First-principles data

(310) CsCl-type AlDy surface by r2SCAN → surface energy 1.39 J/m²
(001) Zr2Sb2H surface [P-4m2] by r2SCAN+rVV10 → surface energy 0.46 J/m²
(110) Hf8Cr8Ag7LiS32 surface [Fmm2] by r2SCAN → surface energy 0.64 J/m²
ThHf2N4 [Pnma], (111) surface by r2SCAN → surface energy 1.73 J/m²
MgHg3Se4 [P-43m], (210) surface by r2SCAN+rVV10 → surface energy 0.37 J/m²
(001) BiAl27Cu9As17Se18 surface [Pmm2] by r2SCAN (remark: may be polar) → surface energy 0.54 J/m²
CaMg3O4 (calcium magnesium oxide) [Pm-3m], (310) surface plane by r2SCAN+rVV10 → surface energy 1.28 J/m²
MgIn2Te4 [I-4], (103) surface by r2SCAN+rVV10 → surface energy 0.52 J/m²
Ca3SnSe4 (calcium tin selenide) [Pmmm], (102) surface plane by r2SCAN+rVV10 → surface energy 0.48 J/m²
MgCd7O8 [P3m1], (0001) surface by r2SCAN (remark: may be polar) → surface energy 1.15 J/m²
TmNiGe3 [Cmmm], (101) surface, no spin by r2SCAN → surface energy 1.21 J/m²
Pd6Se (palladium selenide) [Pnma], (010) surface plane by r2SCAN → surface energy 0.97 J/m²
(001) RhHg7Cu16Si8Te24S8 surface [Cm] by r2SCAN+rVV10 → surface energy 0.47 J/m²
CaPt5 [P6/mmm], (20-21) surface by r2SCAN → surface energy 1.62 J/m²
(010) Mg3Al4Ir(HPO4)4(PO4)4·8H2O surface [P1] by r2SCAN (remark: perhaps lowered by a distortion) → surface energy 0.71 J/m²
Ni2CrO2(BO3) [Pbam], (101) surface by r2SCAN+U (remark: may be polar) → surface energy 1.55 J/m²
Ti3Nb13 [Amm2], (011) surface by r2SCAN → surface energy 2.13 J/m²
(013) Gd4C2I5 surface [Immm] by r2SCAN → surface energy 0.17 J/m²
Nb2Be3Al [P63/mmc], (0001) surface by r2SCAN → surface energy 2.42 J/m²
Ca2Ni3O8 (calcium nickel oxide) [C2/m], (201) surface plane, treated as non-magnetic by r2SCAN → surface energy 1.55 J/m²
(001) Sn2Cd2SbP3 surface [C2] by r2SCAN+rVV10 → surface energy 0.68 J/m²
Pd3Se [Cmcm], (101) surface by r2SCAN+rVV10 → surface energy 1.17 J/m²
Y2Ge [P-62m], (11-20) surface by PBEsol → surface energy 1.15 J/m²
calcium trisulfide (CaS3) [P-421m], (211) surface plane by r2SCAN → surface energy 0.34 J/m²
VNiB (vanadium nickel boride) [Cmcm], (111) surface plane, treated as non-magnetic by r2SCAN → surface energy 2.83 J/m²
CuBe2GaTe4 (copper beryllium gallium telluride) [I-4], (103) surface plane by r2SCAN → surface energy 0.50 J/m²
Sr3Zr2O7 [Cmc21], (100) surface by r2SCAN → surface energy 0.79 J/m²
Ag2SnSe3 [Cc], (33-1) surface by r2SCAN+rVV10 (remark: may be polar) → surface energy 0.49 J/m²
Cs2UF7 (cesium uranium fluoride) [P21/c], (010) surface plane by r2SCAN+rVV10 (remark: perhaps lowered by a distortion) → surface energy 0.19 J/m²
(111) intermetallic Ta2Ni3Ru3 surface [Pmmm] by r2SCAN → surface energy 2.86 J/m²
Zr3Ti2Ge3 (zirconium titanium germanide) [P63/mcm], (0001) surface plane by r2SCAN → surface energy 1.94 J/m²
Mg2NbN3 [Cc], (10-1) surface by r2SCAN → surface energy 1.27 J/m²